DFT results

DFT (PBEsol) gives the band of the Al-O stretch of OH bonded to Al (5 modes per cell) on hydroxylated α-Al<sub>2</sub>O<sub>3</sub>(1-102) surface with 4.1 terminal and 4.1 bridging OH groups per nm² (1.2 nm² cell) (remark: not checked against measurements) an IR intensity per cell from the dynamic dipole normal to the surface of 130 km/mol.